Computed values

Calculations on an unsupported (001) nanosheet of 6 cation layers taken from the Pbcn polymorph of TiO₂ (isostructural with α-PbO₂) (2×1 slab with H₂O adsorbed on both sides, 5 per 50 Å² on each, indexed to a 4.5 × 5.5 × 4.9 Å cell) with PBEsol on r2SCAN+rVV10 geometries (remark: not checked against measurements; some molecules are loosely bound and turn easily; sensitive to the arrangement of H) yield a magnitude of the vacuum-level step across the film of 0.01 eV.
Calculations on a free-standing Hf₀.₅Zr₀.₅O₂ slab (parent phase: tetragonal P42/nmc, orientation: (001), cation layers: 2) (indices in the a, b, c = 3.6, 3.6, 5.2 Å setting, Hf/Zr alternating plane by plane, after adsorption of 2 H₂O per side per 26 Å² cell) with r2SCAN+rVV10 (remark: not checked against measurements; it may have no barrier to the lower form; sensitive to the arrangement of H; only metastable) yield a magnitude of the vacuum-level step across the film of 0.50 eV.
With PBEsol on r2SCAN+rVV10 geometries, we obtain for a freestanding HfO₂ membrane with (011) faces and 8 cation layers, derived from the monoclinic P21/c polymorph (peroxide-type oxygen adsorption on both sides, 3 O per side per 37 Å² cell) (remark: not checked against measurements) a magnitude of the vacuum-level step across the film of 0.00 eV.
With HSE06 on r2SCAN+rVV10 geometries, we obtain for a free-standing 4-cation-layer (101̄0) slab of hexagonal P-3m1 La₂O₃ (2×1 slab with HF adsorbed on both sides, 2 per 48 Å² on each, indexed to a 3.9 × 3.9 × 6.1 Å cell) (remark: not checked against measurements; sensitive to the arrangement of H) a magnitude of the vacuum-level step across the film of 0.01 eV.
Calculations on a substrate-free SnO₂ film (tetragonal rutile, P42/mnm) with (110) orientation and 4 layers of cations (2×1 slab, coverage of 4 HF per 43 Å² on each face) with r2SCAN on r2SCAN+rVV10 geometries (remark: not checked against measurements; some molecules are loosely bound and turn easily; sensitive to the arrangement of H) yield a magnitude of the vacuum-level step across the film of 0.00 eV.
With r2SCAN+rVV10, we obtain for a substrate-free ZrO₂ film 5 cation layers thick, cut parallel to the (211) plane of the antipolar Pbca crystal (indexed in a 10.1 × 5.3 × 5.1 Å basis, double-sided HF adsorption, 3 per side per 91 Å² cell) (remark: not checked against measurements; sensitive to the arrangement of H) a magnitude of the vacuum-level step across the film of 0.00 eV and an ionization energy shift with respect to the bare film (referenced to the bulk band edge, average of both faces) of -0.25 eV.
With r2SCAN on r2SCAN+rVV10 geometries, we obtain for an isolated MgO(100) slab of 8 cation planes built from the B1 (Fm-3m) phase (2×2 slab, coverage of 4 HF per 35 Å² on each face) (remark: not checked against measurements; sensitive to the arrangement of H) a magnitude of the vacuum-level step across the film of 0.00 eV.